Simulation summary

formula	system	functional	remark	result
thermal ALD of TiSi2 on Si-terminated C54-TiSi2(111) from Ti(C6H6)2, then SiHCl3, then H2	doses: 10 Pa for 2 s then 100 Pa for 10 s then 100 Pa for 10 s, with 5 s purges	a mean-field microkinetic model on optB88-vdW//rev-vdW-DF2 (worse than guessing on published processes)	this model missed its lab check; the model has no sink for the precursor's carbon, so any that stays limits growth; saturation is unsure, as dense layers rebuild the surface; no growth of TiSi2, with solid TiC favoured; that may be false, as this functional puts deposition too far uphill; the lack of growth may be false, as a ligand can't leave in the model	net growth per cycle (GPC) of Si at 100 °C 0.00 atoms/nm²; net growth per cycle (GPC) of Ti at 100 °C 0.00 atoms/nm²
WSi2 grown by thermal ALD on Si-terminated tetragonal WSi2(112) with sequential doses of W((CH3)3CN)2(N(CH3)2)2 and then Si3H8	doses: 10 Pa for 2 s then 100 Pa for 10 s, with 5 s purges	a mean-field microkinetic model on optB88-vdW//rev-vdW-DF2 (worse than guessing on published processes)	this model missed its lab check; growth from the precursor alone may be false; the model has no sink for the precursor's carbon, so any that stays limits growth; saturation is unsure, as dense layers rebuild the surface; no growth of WSi2, with solid Si3N4 favoured; that may be false, as this functional puts deposition too far uphill; not yet steady	net growth per cycle (GPC) of Si at 300 °C 0.018 atoms/nm²; net growth per cycle (GPC) of W at 300 °C 0.0093 atoms/nm²
thermal ALD of TaSi2 on Si-terminated TaSi2(10-12) from TaF5, then SiH4, then H2	doses: 10 Pa for 2 s then 100 Pa for 10 s then 100 Pa for 10 s, with 5 s purges	a mean-field microkinetic model on RPBE//rev-vdW-DF2 (worse than guessing on published processes)	this model missed its lab check; some by-products' volatility is assumed; saturation is unsure, as dense layers rebuild the surface; no growth of TaSi2; that may be false, as this functional puts deposition too far uphill	net growth per cycle (GPC) of Si at 100 °C 0.00 atoms/nm²; net growth per cycle (GPC) of Ta at 100 °C 0.00 atoms/nm²; net growth per cycle (GPC) of Si at 200 °C 0.00 atoms/nm²; net growth per cycle (GPC) of Ta at 200 °C 0.00 atoms/nm²; net growth per cycle (GPC) of Si at 300 °C 0.00 atoms/nm²; net growth per cycle (GPC) of Ta at 300 °C 0.00 atoms/nm²